gaseous AsBr3 by PBE0-D3(BJ) → dipole moment of the molecule, μ 1.19 D, energy of the highest-lying occupied molecular orbital -8.14 eV, calculated ΔE_HOMO-LUMO 5.68 eV, E_ZPVE 7.1 kJ/mol, standard molar entropy at 298 K 359 J/(mol K), wavenumber of the strongest IR-active mode in the harmonic approximation 288 cm⁻¹
gaseous ZnH(OMe) by PBE0-D3(BJ) → dipole moment of the molecule, μ 1.13 D, energy of the highest-lying occupied molecular orbital -7.35 eV, calculated ΔE_HOMO-LUMO 6.81 eV, E_ZPVE 125.3 kJ/mol, standard molar entropy at 298 K 296 J/(mol K), wavenumber of the strongest IR-active mode in the harmonic approximation 1149 cm⁻¹
isolated system of one neutral sulfur atom and one neutral tantalum atom, lowest state identified, negative values mean the tantalum end is negative by scalar-relativistic r2SCAN → dipole moment at a separation of 1.2 Å -1.12 D, dipole moment at a separation of 1.3 Å -0.54 D, dipole moment at a separation of 1.4 Å 0.36 D, dipole moment at a separation of 1.5 Å 0.95 D, dipole moment at a separation of 1.6 Å 1.40 D, dipole moment at a separation of 1.8 Å 2.18 D
gaseous SnH2(py), name: dihydrido(pyridine)tin by ωB97M-V without VV10//ωB97X-D3(BJ) → permanent dipole moment (PDM) 6.37 D
an isolated pair of neutral P and Cu atoms, lowest electronic state found, positive if the Cu end is positive by scalar-relativistic r2SCAN → dipole moment at a separation of 1.1 Å 0.30 D, dipole moment at a separation of 1.2 Å 0.78 D, dipole moment at a separation of 1.3 Å 1.20 D, dipole moment at a separation of 1.4 Å 1.58 D, dipole moment at a separation of 1.5 Å 1.90 D, dipole moment at a separation of 1.6 Å 2.15 D
gaseous MoH2Cl3, name: trichlorodihydridomolybdenum by ωB97M-V without VV10//ωB97X-D3(BJ) → permanent dipole moment (PDM) 0.68 D
gaseous CaCl2 by PBE0-D3(BJ) → dipole moment of the molecule, μ 0.00 D, energy of the highest-lying occupied molecular orbital -8.35 eV, calculated ΔE_HOMO-LUMO 6.22 eV, E_ZPVE 4.4 kJ/mol, standard molar entropy at 298 K 289 J/(mol K), wavenumber of the strongest IR-active mode in the harmonic approximation 423 cm⁻¹
gaseous IrCl(cod), cod: 1,5-cyclooctadiene by PBE0-D3(BJ) → dipole moment of the molecule, μ 4.38 D, energy of the highest-lying occupied molecular orbital -6.33 eV, calculated ΔE_HOMO-LUMO 4.27 eV, E_ZPVE 484.7 kJ/mol, standard molar entropy at 298 K 414 J/(mol K), wavenumber of the strongest IR-active mode in the harmonic approximation 3030 cm⁻¹
gaseous RuF5, name: ruthenium pentafluoride by ωB97M-V without VV10//ωB97X-D3(BJ) → permanent dipole moment (PDM) 0.60 D
isolated system of one neutral gallium atom and one neutral barium atom, lowest state identified, negative values mean the barium end is negative by scalar-relativistic r2SCAN → dipole moment at a separation of 0.3 Å 1.30 D, dipole moment at a separation of 0.35 Å 1.02 D, dipole moment at a separation of 0.4 Å 0.78 D, dipole moment at a separation of 0.45 Å -0.78 D, dipole moment at a separation of 0.5 Å -1.85 D, dipole moment at a separation of 0.6 Å 2.66 D
gaseous TiCl3(iPr-amd), iPr-amd: N,N'-diisopropylacetamidinato by PBE0-D3(BJ) → dipole moment of the molecule, μ 6.86 D, energy of the highest-lying occupied molecular orbital -6.85 eV, calculated ΔE_HOMO-LUMO 4.13 eV, E_ZPVE 654.5 kJ/mol, standard molar entropy at 298 K 596 J/(mol K), wavenumber of the strongest IR-active mode in the harmonic approximation 1585 cm⁻¹
isolated system of one neutral neon atom and one neutral barium atom, lowest state identified, negative values mean the barium end is negative by scalar-relativistic r2SCAN → dipole moment at a separation of 1.2 Å 0.74 D, dipole moment at a separation of 1.3 Å 0.22 D, dipole moment at a separation of 1.4 Å -0.13 D, dipole moment at a separation of 1.5 Å -0.38 D, dipole moment at a separation of 1.6 Å -0.55 D, dipole moment at a separation of 1.8 Å -0.79 D
gaseous GeCl(OH)3 by PBE0-D3(BJ) → dipole moment of the molecule, μ 1.04 D, energy of the highest-lying occupied molecular orbital -9.38 eV, calculated ΔE_HOMO-LUMO 8.26 eV, E_ZPVE 111.8 kJ/mol, standard molar entropy at 298 K 369 J/(mol K), wavenumber of the strongest IR-active mode in the harmonic approximation 943 cm⁻¹
an isolated pair of neutral C and Mo atoms, lowest electronic state found, positive if the Mo end is positive by scalar-relativistic r2SCAN → dipole moment at a separation of 0.4 Å 0.59 D, dipole moment at a separation of 0.45 Å 0.93 D, dipole moment at a separation of 0.5 Å 1.24 D, dipole moment at a separation of 0.6 Å 1.81 D, dipole moment at a separation of 0.7 Å -0.85 D, dipole moment at a separation of 0.8 Å 1.79 D
gaseous Hf(NH2)(NMe2)2, name: amidobis(dimethylamido)hafnium by ωB97M-V without VV10//ωB97X-D3(BJ) → permanent dipole moment (PDM) 0.08 D
gaseous [ZnCl(OtBu)]2 by PBE0-D3(BJ) → dipole moment of the molecule, μ 0.06 D, energy of the highest-lying occupied molecular orbital -8.04 eV, calculated ΔE_HOMO-LUMO 6.95 eV, E_ZPVE 669.4 kJ/mol, standard molar entropy at 298 K 626 J/(mol K), wavenumber of the strongest IR-active mode in the harmonic approximation 967 cm⁻¹
isolated system of one neutral barium atom and one neutral bismuth atom, lowest state identified, negative values mean the bismuth end is negative by scalar-relativistic r2SCAN → dipole moment at a separation of 0.4 Å 0.81 D, dipole moment at a separation of 0.45 Å 1.43 D, dipole moment at a separation of 0.5 Å 0.53 D, dipole moment at a separation of 0.6 Å -0.26 D, dipole moment at a separation of 0.7 Å 0.53 D, dipole moment at a separation of 0.8 Å 0.63 D
gaseous TeCl(NEtMe) by PBE0-D3(BJ) → dipole moment of the molecule, μ 2.91 D, energy of the highest-lying occupied molecular orbital -6.20 eV, calculated ΔE_HOMO-LUMO 4.31 eV, E_ZPVE 293.5 kJ/mol, standard molar entropy at 298 K 397 J/(mol K), wavenumber of the strongest IR-active mode in the harmonic approximation 3021 cm⁻¹
isolated system of one neutral lutetium atom and one neutral osmium atom, lowest state identified, negative values mean the osmium end is negative by scalar-relativistic r2SCAN → dipole moment at a separation of 0.45 Å 0.62 D, dipole moment at a separation of 0.5 Å -0.92 D, dipole moment at a separation of 0.6 Å -2.50 D, dipole moment at a separation of 0.7 Å -4.88 D, dipole moment at a separation of 0.8 Å -3.87 D, dipole moment at a separation of 0.9 Å -3.27 D
an isolated pair of neutral Kr and Mo atoms, lowest electronic state found, positive if the Mo end is positive by scalar-relativistic r2SCAN → dipole moment at a separation of 0.3 Å 0.67 D, dipole moment at a separation of 0.35 Å -2.15 D, dipole moment at a separation of 0.4 Å -1.84 D, dipole moment at a separation of 0.45 Å 1.60 D, dipole moment at a separation of 0.5 Å -0.85 D, dipole moment at a separation of 0.6 Å -1.90 D
gaseous RuO3(OSi(NH2)3)(OH) by ωB97X-D3(BJ) (remark: a species has a lower, rearranged form) → electric dipole magnitude 3.88 D
gaseous CH3CHCO by PBE0-D3(BJ) → static dipole moment 1.89 D, highest occupied molecular orbital (HOMO) level -6.61 eV, calculated E_LUMO − E_HOMO 5.72 eV, zero-point energy, E_ZPE 160.6 kJ/mol, standard molar entropy at 298 K 285 J/(mol K)
gaseous MoO2Cl2(PH3) by PBE0-D3(BJ) → dipole moment of the molecule, μ 4.98 D, energy of the highest-lying occupied molecular orbital -8.52 eV, calculated ΔE_HOMO-LUMO 5.12 eV, E_ZPVE 96.5 kJ/mol, standard molar entropy at 298 K 405 J/(mol K), wavenumber of the strongest IR-active mode in the harmonic approximation 999 cm⁻¹
gaseous Nb(CH3)3Cl2 by PBE0-D3(BJ) → static dipole moment 0.04 D, highest occupied molecular orbital (HOMO) level -8.29 eV, calculated E_LUMO − E_HOMO 5.45 eV, zero-point energy, E_ZPE 283.8 kJ/mol, standard molar entropy at 298 K 427 J/(mol K)